Relaxed structures from a DFT study of the reaction GeH3Cl(g) → GeH3* + Cl* (dissociative adsorption) at the two atoms of one dimer (bare Ge and bare Ge) on otherwise H-covered Ge(001)-2×1

They can include metastable forms and reference structures, such as a clean host or a free molecule. Learned potentials proposed many of the starting structures, and made any amorphous part.

A slab (ClGe113H49), relaxed in r2SCAN+rVV10 with the first 64 atoms held:
163
Lattice="16.001 0 0 0 16.001 0 0 0 27.5" pbc="T T F"
H 2 0.829 6
H 6 0.829 6
H 10.001 0.829 6
H 14.001 0.829 6
H 2 3.171 6
H 6 3.171 6
H 10.001 3.171 6
H 14.001 3.171 6
H 2 4.829 6
H 6 4.829 6
H 10.001 4.829 6
H 14.001 4.829 6
H 2 7.171 6
H 6 7.171 6
H 10.001 7.171 6
H 14.001 7.171 6
H 2 8.83 6
H 6 8.83 6
H 10.001 8.83 6
H 14.001 8.83 6
H 2 11.172 6
H 6 11.172 6
H 10.001 11.172 6
H 14.001 11.172 6
H 2 12.83 6
H 6 12.83 6
H 10.001 12.83 6
H 14.001 12.83 6
H 2 15.172 6
H 6 15.172 6
H 10.001 15.172 6
H 14.001 15.172 6
Ge 2 2 7
Ge 6 2 7
Ge 10.001 2 7
Ge 14.001 2 7
Ge 2 6 7
Ge 6 6 7
Ge 10.001 6 7
Ge 14.001 6 7
Ge 2 10.001 7
Ge 6 10.001 7
Ge 10.001 10.001 7
Ge 14.001 10.001 7
Ge 2 14.001 7
Ge 6 14.001 7
Ge 10.001 14.001 7
Ge 14.001 14.001 7
Ge 0 2 8.414
Ge 4 2 8.414
Ge 8.001 2 8.414
Ge 12.001 2 8.414
Ge 0 6 8.414
Ge 4 6 8.414
Ge 8.001 6 8.414
Ge 12.001 6 8.414
Ge 0 10.001 8.414
Ge 4 10.001 8.414
Ge 8.001 10.001 8.414
Ge 12.001 10.001 8.414
Ge 0 14.001 8.414
Ge 4 14.001 8.414
Ge 8.001 14.001 8.414
Ge 12.001 14.001 8.414
Ge 4.033 0 9.824
Ge 7.971 0 9.824
Ge 12.034 -0.001 9.821
Ge 15.972 0 9.82
Ge 4.029 4 9.823
Ge 7.966 4.002 9.825
Ge 12.029 4.001 9.824
Ge 15.965 4.002 9.824
Ge 4.028 8 9.822
Ge 7.972 8 9.822
Ge 12.041 7.999 9.821
Ge 15.968 8 9.822
Ge 4.029 12.001 9.821
Ge 7.968 12 9.823
Ge 12.034 12.001 9.82
Ge 15.965 12 9.822
Ge 2.001 0.001 11.149
Ge 10.003 0 11.149
Ge 1.998 4.002 11.15
Ge 1.999 7.998 11.15
Ge 10.006 7.997 11.143
Ge 1.998 12.003 11.146
Ge 10.001 12.007 11.146
Ge 9.995 4 11.155
Ge 6.003 0.001 11.324
Ge 14.005 -0.001 11.316
Ge 5.996 3.998 11.324
Ge 13.996 4.005 11.323
Ge 6.001 7.995 11.315
Ge 14.006 7.999 11.325
Ge 5.997 12.004 11.319
Ge 13.997 11.996 11.322
Ge 2 2.001 12.512
Ge 10.007 1.997 12.513
Ge 2.001 6 12.517
Ge 10.034 6.009 12.525
Ge 1.995 10.002 12.507
Ge 10.05 9.997 12.504
Ge 2 14.001 12.512
Ge 10.006 14.002 12.514
Ge 6.003 2.001 12.791
Ge 14.002 1.998 12.774
Ge 5.985 6.004 12.787
Ge 13.978 6.001 12.79
Ge 5.986 9.994 12.771
Ge 13.979 10 12.786
Ge 6.002 14 12.788
Ge 14.001 14.001 12.776
Ge 8.119 10.03 14.039
Ge 0.115 2.001 14.068
Ge 3.88 2.003 14.075
Ge 8.128 1.998 14.074
Ge 11.892 2.005 14.069
Ge 0.103 5.996 14.057
Ge 3.874 6.002 14.095
Ge 8.104 5.959 14.083
Ge 11.886 6.103 14.126
Ge 11.888 9.894 14.122
Ge 0.103 10.006 14.055
Ge 3.872 9.999 14.075
Ge 0.116 14.001 14.069
Ge 3.881 14.003 14.073
Ge 8.124 13.999 14.076
Ge 11.89 13.993 14.072
Ge 9.095 7.999 15.005
Ge 0.749 0.001 15.33
Ge 3.244 0.001 15.334
Ge 8.765 -0.002 15.336
Ge 11.262 -0.001 15.329
Ge 0.742 4.003 15.329
Ge 3.237 3.996 15.344
Ge 8.806 3.981 15.343
Ge 11.299 4.03 15.309
Ge 0.714 8.002 15.312
Ge 3.201 8.006 15.332
Ge 0.745 11.997 15.327
Ge 3.241 12.003 15.332
Ge 8.799 11.999 15.325
Ge 11.295 11.964 15.309
Ge 11.51 8.001 15.749
H 6.027 9.079 16.538
H 0.214 -0.001 16.772
H 3.78 0 16.776
H 8.23 -0.001 16.779
H 11.793 0 16.773
H 0.202 4.001 16.769
H 3.765 3.986 16.788
H 8.261 3.987 16.779
H 11.8 3.99 16.765
H 0.188 8.004 16.757
H 3.679 8.03 16.794
H 0.212 11.995 16.77
H 3.778 11.996 16.775
H 8.231 11.953 16.758
H 11.787 12.003 16.767
H 8.308 8.095 16.964
Cl 6.07 6.217 17.43
Ge 6.843 8.218 17.486
H 6.85 8.681 18.933

A slab (ClGe113H49), relaxed in r2SCAN+rVV10 with the first 64 atoms held:
163
Lattice="16.001 0 0 0 16.001 0 0 0 27.5" pbc="T T F"
H 2 0.829 6
H 6 0.829 6
H 10.001 0.829 6
H 14.001 0.829 6
H 2 3.171 6
H 6 3.171 6
H 10.001 3.171 6
H 14.001 3.171 6
H 2 4.829 6
H 6 4.829 6
H 10.001 4.829 6
H 14.001 4.829 6
H 2 7.171 6
H 6 7.171 6
H 10.001 7.171 6
H 14.001 7.171 6
H 2 8.83 6
H 6 8.83 6
H 10.001 8.83 6
H 14.001 8.83 6
H 2 11.172 6
H 6 11.172 6
H 10.001 11.172 6
H 14.001 11.172 6
H 2 12.83 6
H 6 12.83 6
H 10.001 12.83 6
H 14.001 12.83 6
H 2 15.172 6
H 6 15.172 6
H 10.001 15.172 6
H 14.001 15.172 6
Ge 2 2 7
Ge 6 2 7
Ge 10.001 2 7
Ge 14.001 2 7
Ge 2 6 7
Ge 6 6 7
Ge 10.001 6 7
Ge 14.001 6 7
Ge 2 10.001 7
Ge 6 10.001 7
Ge 10.001 10.001 7
Ge 14.001 10.001 7
Ge 2 14.001 7
Ge 6 14.001 7
Ge 10.001 14.001 7
Ge 14.001 14.001 7
Ge 0 2 8.414
Ge 4 2 8.414
Ge 8.001 2 8.414
Ge 12.001 2 8.414
Ge 0 6 8.414
Ge 4 6 8.414
Ge 8.001 6 8.414
Ge 12.001 6 8.414
Ge 0 10.001 8.414
Ge 4 10.001 8.414
Ge 8.001 10.001 8.414
Ge 12.001 10.001 8.414
Ge 0 14.001 8.414
Ge 4 14.001 8.414
Ge 8.001 14.001 8.414
Ge 12.001 14.001 8.414
Ge 4.034 0 9.825
Ge 7.972 0 9.824
Ge 12.033 0 9.822
Ge 15.971 0 9.822
Ge 4.032 4.001 9.823
Ge 7.972 4.002 9.825
Ge 12.028 4 9.822
Ge 15.963 3.999 9.82
Ge 4.03 8 9.822
Ge 7.975 8.001 9.821
Ge 12.035 8.001 9.823
Ge 15.962 8.001 9.819
Ge 4.032 12 9.823
Ge 7.972 12 9.825
Ge 12.028 12.001 9.822
Ge 15.964 12.002 9.82
Ge 2.001 0 11.149
Ge 1.996 3.995 11.142
Ge 1.995 8.001 11.141
Ge 1.996 12.006 11.142
Ge 10.003 0 11.151
Ge 10 4.004 11.158
Ge 10.002 8.001 11.151
Ge 10 11.996 11.159
Ge 6.004 0 11.325
Ge 14.003 0 11.318
Ge 6.003 3.998 11.323
Ge 13.996 4.002 11.318
Ge 6.005 8 11.314
Ge 14.003 8 11.324
Ge 6.003 12.002 11.323
Ge 13.997 11.999 11.317
Ge 2 2 12.513
Ge 10.007 2 12.515
Ge 1.985 5.997 12.499
Ge 10.035 6.01 12.527
Ge 1.986 10.004 12.5
Ge 10.034 9.99 12.529
Ge 2 14 12.513
Ge 10.007 14.001 12.515
Ge 6.008 2.001 12.79
Ge 13.997 2 12.776
Ge 6.004 6.008 12.781
Ge 13.968 5.995 12.78
Ge 6.004 9.993 12.781
Ge 13.968 10.006 12.779
Ge 6.007 14 12.79
Ge 13.997 14.001 12.775
Ge 0.093 5.988 14.048
Ge 0.093 10.014 14.047
Ge 0.113 1.999 14.067
Ge 3.884 1.999 14.073
Ge 8.129 2.002 14.079
Ge 11.888 2.01 14.075
Ge 3.87 5.989 14.054
Ge 8.124 5.982 14.085
Ge 11.89 6.112 14.124
Ge 11.891 9.889 14.124
Ge 3.872 10.011 14.056
Ge 8.122 10.019 14.088
Ge 0.113 14.002 14.067
Ge 3.884 14.001 14.073
Ge 8.129 13.999 14.079
Ge 11.888 13.991 14.075
Ge 9.083 8 15.132
Ge 0.748 0 15.33
Ge 3.243 0 15.334
Ge 8.766 0 15.337
Ge 11.263 0 15.33
Ge 0.741 4.003 15.327
Ge 3.236 3.999 15.331
Ge 8.798 3.994 15.341
Ge 11.296 4.04 15.31
Ge 0.683 8.001 15.302
Ge 3.168 8 15.266
Ge 0.741 11.999 15.326
Ge 3.235 12.002 15.332
Ge 8.798 12.008 15.342
Ge 11.296 11.961 15.31
Ge 11.545 8.001 15.752
H 5.916 6.8 16.279
H 5.876 9.365 16.503
H 3.688 8.001 16.743
H 0.213 -0.001 16.772
H 3.779 0 16.777
H 8.23 0 16.779
H 11.794 0 16.774
H 0.209 4.008 16.771
H 3.779 4.02 16.772
H 8.242 4.007 16.777
H 11.796 3.997 16.766
H 0.192 8 16.76
H 0.209 11.992 16.77
H 3.777 11.984 16.774
H 8.242 11.994 16.778
H 11.797 12.005 16.766
Ge 6.037 8.016 17.172
Cl 8.259 8.001 17.555
H 5.481 7.887 18.574

A slab (ClGe113H49), relaxed in r2SCAN+rVV10 with the first 64 atoms held:
163
Lattice="16.001 0 0 0 16.001 0 0 0 27.5" pbc="T T F"
H 2 0.829 6
H 6 0.829 6
H 10.001 0.829 6
H 14.001 0.829 6
H 2 3.171 6
H 6 3.171 6
H 10.001 3.171 6
H 14.001 3.171 6
H 2 4.829 6
H 6 4.829 6
H 10.001 4.829 6
H 14.001 4.829 6
H 2 7.171 6
H 6 7.171 6
H 10.001 7.171 6
H 14.001 7.171 6
H 2 8.83 6
H 6 8.83 6
H 10.001 8.83 6
H 14.001 8.83 6
H 2 11.172 6
H 6 11.172 6
H 10.001 11.172 6
H 14.001 11.172 6
H 2 12.83 6
H 6 12.83 6
H 10.001 12.83 6
H 14.001 12.83 6
H 2 15.172 6
H 6 15.172 6
H 10.001 15.172 6
H 14.001 15.172 6
Ge 2 2 7
Ge 6 2 7
Ge 10.001 2 7
Ge 14.001 2 7
Ge 2 6 7
Ge 6 6 7
Ge 10.001 6 7
Ge 14.001 6 7
Ge 2 10.001 7
Ge 6 10.001 7
Ge 10.001 10.001 7
Ge 14.001 10.001 7
Ge 2 14.001 7
Ge 6 14.001 7
Ge 10.001 14.001 7
Ge 14.001 14.001 7
Ge 0 2 8.414
Ge 4 2 8.414
Ge 8.001 2 8.414
Ge 12.001 2 8.414
Ge 0 6 8.414
Ge 4 6 8.414
Ge 8.001 6 8.414
Ge 12.001 6 8.414
Ge 0 10.001 8.414
Ge 4 10.001 8.414
Ge 8.001 10.001 8.414
Ge 12.001 10.001 8.414
Ge 0 14.001 8.414
Ge 4 14.001 8.414
Ge 8.001 14.001 8.414
Ge 12.001 14.001 8.414
Ge 4.032 0 9.823
Ge 7.971 0 9.823
Ge 12.035 0 9.822
Ge 15.971 0 9.821
Ge 4.028 4 9.821
Ge 7.971 4.001 9.823
Ge 12.034 4.001 9.823
Ge 15.965 4.002 9.824
Ge 4.028 8 9.821
Ge 7.973 8 9.82
Ge 12.039 8.001 9.823
Ge 15.966 8 9.822
Ge 4.028 12.001 9.821
Ge 7.97 12 9.823
Ge 12.032 12 9.824
Ge 15.965 12 9.824
Ge 2.001 0 11.149
Ge 1.997 4.001 11.148
Ge 1.997 8.001 11.148
Ge 10.004 8 11.145
Ge 1.997 12.001 11.148
Ge 10.004 15.999 11.148
Ge 10.002 4 11.151
Ge 10 12.001 11.153
Ge 6.003 -0.001 11.321
Ge 14.004 0 11.319
Ge 5.998 3.995 11.314
Ge 13.998 4.009 11.329
Ge 6.001 8.001 11.31
Ge 14.005 8 11.329
Ge 5.998 12.006 11.315
Ge 13.998 11.993 11.328
Ge 2 2.001 12.512
Ge 10.008 1.998 12.511
Ge 1.997 6.001 12.511
Ge 10.039 6.006 12.517
Ge 1.996 10.001 12.511
Ge 10.035 9.993 12.519
Ge 2 14.001 12.512
Ge 10.006 14.002 12.514
Ge 6 2 12.782
Ge 14.002 2.001 12.779
Ge 5.987 6.002 12.768
Ge 13.978 6.005 12.8
Ge 5.987 10 12.768
Ge 13.98 9.997 12.797
Ge 6.003 14 12.785
Ge 14.001 14.001 12.779
Ge 8.109 5.97 14.049
Ge 0.117 2.001 14.071
Ge 3.882 2 14.071
Ge 8.123 1.995 14.066
Ge 11.888 2.006 14.072
Ge 0.111 6.003 14.067
Ge 3.879 6.001 14.071
Ge 11.88 6.113 14.131
Ge 11.881 9.897 14.125
Ge 0.111 10 14.066
Ge 3.879 10.002 14.071
Ge 8.105 10.038 14.056
Ge 0.117 14 14.07
Ge 3.883 14.001 14.071
Ge 8.124 14 14.073
Ge 11.889 13.993 14.074
Ge 9.031 8.005 15.057
Ge 0.752 0 15.331
Ge 3.247 0 15.332
Ge 8.761 -0.001 15.333
Ge 11.257 0 15.33
Ge 0.751 4.004 15.329
Ge 3.247 4 15.332
Ge 8.785 3.991 15.321
Ge 11.285 4.035 15.307
Ge 0.751 8.001 15.329
Ge 3.247 8.001 15.331
Ge 0.75 11.998 15.329
Ge 3.246 12.002 15.332
Ge 8.791 12.008 15.335
Ge 11.287 11.967 15.311
Ge 11.483 8.011 15.743
H 0.219 0 16.774
H 3.784 0.001 16.775
H 8.223 0.003 16.775
H 11.786 0.002 16.776
H 0.22 4.001 16.774
H 3.785 4.004 16.774
H 8.218 4.004 16.756
H 11.776 3.991 16.769
H 0.223 8.001 16.774
H 3.785 8.003 16.773
H 0.218 11.999 16.774
H 3.784 11.999 16.774
H 8.231 11.985 16.769
H 11.785 12.007 16.769
Cl 7.789 7.974 17.42
H 9.896 5.887 17.733
Ge 9.253 6.889 18.668
H 10.189 7.957 19.189
H 8.375 6.266 19.739
